Calculations on the Sn_Zn defect in sphalerite (ZnS) (1 in 16) with r2SCAN+rVV10 yield a substitution energy of 2.63 eV.
Calculations on the Zn_In defect (site 1 of 2) in In₂Ga₃Al₃P₈ (space group Pm, no. 6) (1 in 4) with SevenNet-l3i5 (machine-learned potential) yield a substitution energy of -0.04 eV.
Calculations on the Cd_Al defect in LuAlB₂O₆ (space group R-3, no. 148) (1 in 4) with r2SCAN meta-GGA (remark: doubtful) yield a substitution energy of 7.57 eV.
With OFR2, we obtain for the Te_P defect (site 4 of 6) in Ga₇P₆As (space group Cm, no. 8) (1 in 12) (remark: doubtful: it includes the strain energy of another functional's geometry) a substitution energy of 1.54 eV.
With r2SCAN meta-GGA, we obtain for the Sb_Sn defect in Mn₃GeSn₂ (space group P6/mmm, no. 191) (1 in 12) a substitution energy of 0.03 eV.
Calculations on the Mg_Au defect in AcAuAsH (space group P3m1, no. 156) (1 in 8) with MS0 (remark: doubtful: it includes the strain energy of another functional's geometry) yield a substitution energy of -0.03 eV.
With r2SCAN+D3(BJ)-ATM, we obtain for the Ru_Zn defect in LiNbO3-type ZnTiO₃ (space group R3c, no. 161) (1 in 8) a substitution energy of 2.21 eV.
With r2SCAN+rVV10, we obtain for the Fe_Cu defect in Cu₂CdSiS₄ (space group Pmn2₁, no. 31) (1 in 8) a substitution energy of 0.81 eV.